Computed values

At the v2-sregTM level, AuCu2 (I4_1/amd) shows a density of states within about 0.4 eV of the Fermi level of 0.283 states/eV per atom. According to vdW-DF3-opt1, a substitutional Pt atom in bcc V (with 12.5% platinum) has a density of states within about 0.4 eV of the Fermi level of 1.125 states/eV per atom. At the OFR2 level, MgGa2Te4 (1 0 1) (I-42m) (16.1 Å slab) (remark: doubtful: it includes the strain energy of another functional's geometry) shows a surface energy of 0.35 J/m². According to SevenNet-0 (machine-learned potential), Pb3SnTeSSe2 (C2/m) has a bulk modulus of 40 GPa.